{"formula": "monoclinic Ru2O5", "sg": "C2/c, #15", "case": "(301) slab", "xc": "DFT (r2SCAN)", "WF [eV]": 6.33}
{"formula": "orthorhombic Si2Te", "sg": "Cmcm, #63", "case": "(010) slab", "xc": "r²SCAN+rVV10", "WF [eV]": 4.13}
{"formula": "cubic Al3Mn2", "sg": "P4132, #213", "case": "(110) slab", "xc": "DFT (r2SCAN)", "WF [eV]": 4.25}
{"formula": "MgMn2Zn", "sg": "Fm-3m", "case": "(100) surface", "xc": "DFT (r2SCAN)", "WF [eV]": 3.48}
{"formula": "ScNiSb", "sg": "F-43m", "case": "(110) surface, no spin", "xc": "DFT (r2SCAN)", "WF [eV]": 4.58}
{"formula": "hexagonal ZrN", "sg": "P63/mmc, #194", "case": "(10-10) slab", "xc": "DFT (PBEsol)", "WF [eV]": 4.05, "lab value": "ZrN (Fm-3m): work function = 3.9 eV"}
{"formula": "LiFe6Ge4", "sg": "R-3m", "case": "(02-21) surface", "xc": "DFT (r2SCAN)", "WF [eV]": 4.50}
{"formula": "tetragonal Pd5NiP", "sg": "P4/mmm, #123", "case": "(113) slab", "xc": "DFT (r2SCAN)", "WF [eV]": 4.87}
{"formula": "hexagonal Mn3Ti3Ge2Si", "sg": "P-62m, #189", "case": "(10-11) slab", "xc": "DFT (r2SCAN)", "WF [eV]": 3.50}
{"formula": "tetragonal Ga4Cr2Lu", "sg": "I4/mmm, #139", "case": "(321) slab", "xc": "DFT (r2SCAN)", "WF [eV]": 4.03}
{"formula": "ZrRh4Ir", "sg": "Cmmm", "case": "(151) surface", "xc": "DFT (r2SCAN)", "WF [eV]": 4.48}
{"formula": "hexagonal RuFe", "sg": "P63/mmc, #194", "case": "(10-10) slab", "xc": "DFT (r2SCAN)", "WF [eV]": 4.52}
{"formula": "hexagonal Mn3SiB", "sg": "P-6m2, #187", "case": "(11-20) slab", "xc": "DFT (r2SCAN)", "WF [eV]": 4.30}
{"formula": "orthorhombic GaFe", "sg": "Pnma, #62", "case": "(102) slab", "xc": "DFT (r2SCAN)", "WF [eV]": 4.36}
{"formula": "orthorhombic Co2MnB2", "sg": "Cmmm, #65", "case": "(041) slab", "xc": "DFT (r2SCAN)", "WF [eV]": 4.65}
{"formula": "Co2Si3", "sg": "P-3m1", "case": "(01-11) surface, no spin", "xc": "DFT (r2SCAN)", "WF [eV]": 4.64}
{"formula": "VCrCo2Si2", "sg": "P21/m", "case": "(10-1) surface", "xc": "DFT (PBEsol)", "WF [eV]": 4.53}
{"formula": "hexagonal GaFe6Mn", "sg": "P-6m2, #187", "case": "(11-20) slab", "xc": "DFT (r2SCAN)", "WF [eV]": 4.09}
{"formula": "hexagonal Fe6Si2B", "sg": "P-62m, #189", "case": "(10-11) slab", "xc": "DFT (r2SCAN)", "WF [eV]": 4.14}
{"formula": "hexagonal AlMn3Ti2", "sg": "P63/mmc, #194", "case": "(11-20) slab, non-spin-polarized", "xc": "DFT (PBEsol)", "WF [eV]": 4.14}
{"formula": "hexagonal FeMn5Ge3", "sg": "P63/mcm, #193", "case": "(11-20) slab", "xc": "DFT (r2SCAN)", "WF [eV]": 4.51}
{"formula": "cubic Tc2NaKO6", "sg": "Fm-3m, #225", "case": "(110) slab", "xc": "DFT (r2SCAN)", "WF [eV]": 4.36}
{"formula": "MoFe2B4", "sg": "Immm", "case": "(141) surface", "xc": "DFT (r2SCAN)", "WF [eV]": 4.61}
{"formula": "monoclinic CoLuC", "sg": "P21/c, #14", "case": "(101) slab, non-spin-polarized", "xc": "DFT (r2SCAN)", "WF [eV]": 3.14}